First-principles data

We ran DD-PBE0 on HSE06 geometries on N<sub>O</sub> in cubic Y<sub>2</sub>O<sub>3</sub> (charge +3, spin 1, about C1 symmetry, nucleus: Y with 5 O at 2.15 to 2.30 Å and 1 N at 2.72 Å, 2.72 Å from the atom with the most spin) (remark: this charge is never the stable one; the isotropic part lacks core polarization) and found that its isotropic HFCC of ⁸⁹Y is -1.63 MHz and its axial component b of the ⁸⁹Y hyperfine tensor (where A∥ = a + 2b) is -0.97 MHz.